r²SCAN+rVV10 gives the etch step *GeF2 + *O + HF(g) + HF(g) → *GeF2-F + *O-H + HF(g) (HF splitting its H-F bond over GeF2 and O, with a second HF as the proton's relay) on fluorinated rutile GeO$_2$(110) (5.6 nm⁻² terminal F, 5.6 nm⁻² bridging F) (before the step the site Ge has bonds of 1.84, 1.84, 1.86 and 1.86 (to O) and 1.92 and 1.92 Å (to F), 1.07 nm² slab cell) (remark: other bonds change too; sensitive to the slab's thickness; the product isn't quite the equation's) a vibrational zero-point energy of the separated products relative to that of the separated reactants of 0.15 eV.
r²SCAN+rVV10 predicts that the reaction H2 → H* + H* (dissociative adsorption) on bare wurtzite ZnO(10-10) (1.34 nm² surface cell) (remark: a product with both H on O may be much lower) has a ZPE(product) − ZPE(separated reactants) of 0.19 eV.
r²SCAN+rVV10 predicts that the reaction Si-Si + HCl → Si-Cl + H-Si of one molecule with one Si-Si bond in hydrogenated amorphous silicon, with 10% H (modelled as H12Si108) (at one 2.37 Å bond picked as typical, with the attacked Si bonded to 4 Si, and the leaving Si to 4 Si at angles of 90°, 96° and 116° to the bond) (remark: a learned potential made the glass; some cells of the glass have a lower form; the molecule splits at another bond first) has a zero-point contribution to the energy of reaction (referenced to the isolated molecule and pristine glass) of 0.06 eV.
r²SCAN+rVV10 predicts that the reaction B-O + CH3OH → B-OCH3 + H-O of one molecule with one B-O bond in BPSG with an atomic ratio B:P:Si = 3:2:14 (modeled as Si$_{28}$B$_6$P$_4$O$_{75}$) (at one 1.35 Å bond selected for low product energy, attacked B coordinated by 3 O, leaving O by 1 B and 1 Si, B–O–Si angle 155°) (remark: the glass is a bond-switching model; other bonds change too) has a zero-point contribution to the energy of reaction (referenced to the isolated molecule and pristine glass) of 0.07 eV.
r²SCAN+rVV10 gives the reaction O-H* + Si2Cl6 → O-Si(SiCl3)Cl2* + HCl (first ligand exchange; SiCl3 = trichlorosilyl) on hydroxylated anatase TiO2(001), with 4.7 terminal OH per nm² (1.28 nm² cell) (remark: other bonds change too) a zero-point vibrational contribution to the energy of reaction, from isolated reactants to isolated products of -0.09 eV.
r²SCAN+rVV10 gives the etch step Cl2(g) → Cl (on 2 Au) + Cl (on 3 Au) (Cl2 breaking its Cl-Cl bond) on clean Au(111) surface (surface unit cell of 1.16 nm²) a reaction ZPE change, ΔZPE_rxn (product minus separated reactants) of 0.01 eV.
r²SCAN+rVV10 gives the reaction O-Si(OEt)3* + O → O-Si(OEt)2(OCHMe)* + OH (hydrogen abstraction by a radical; following O-H* + Si(OEt)4 → O-Si(OEt)3* + EtOH; the grafted Si is bonded to one O of the surface) on (101) face of α-cristobalite (SiO$_2$) bearing 4.9 single silanols (≡Si–OH) per square nanometre (1.63 nm² surface cell) a vibrational zero-point energy of the separated products relative to the separated reactants of -0.17 eV.
r²SCAN+rVV10 gives the etch step (*N)2(*NH)SnF + HCl(g) → (*N)2SnClF···*NH2 (HCl adding across the Sn-N back bond (to *NH); Sn in place of the reacting Si atom) on β-Si3N4(0001) with 6.0 NH2 and 6.0 NH per nm² (1.50 nm² cell) a ΔE$_{ZPE}$ for forming the product from the separated reactants of 0.18 eV.